With r²SCAN+rVV10, we obtain for the reaction C6H4N3* + H2 → benzotriazole + H* at a full inhibitor layer of benzotriazole (bound by benzotriazole → C6H4N3* + ½ H2; 5.0 per nm²) on bare TiN(100) surface (1.78 nm² cell) (remark: this method missed its lab check on layers' densities and losses) a surface reaction barrier starting from the adsorbed state of 0.55 eV, a transition-state energy relative to the separated reactants of 0.37 eV, a reaction energy with the products still adsorbed, referenced to the separated reactants of -0.15 eV, an overall reaction energy, separated reactants to separated products of 1.91 eV and a reaction energy for desorption of the gaseous product of 2.06 eV.

With r²SCAN+rVV10, we obtain for the reaction Ru(dmpd)* + H2 → RuH* + Hdmpd on β-Si3N4(0001) with 6.0 OH and 6.0 NH per nm², carrying the product of O-H* + Ru(dmpd)2 → O-Ru(dmpd)* + Hdmpd (1.50 nm² cell) (remark: not checked against measurements; a spin crossing wasn't calculated; the precursor's own reaction is doubtful; the saddle may be that of another motion; the slab has a lower form) a surface reaction barrier starting from the adsorbed state of 0.43 eV and a transition-state energy relative to the separated reactants of 0.13 eV.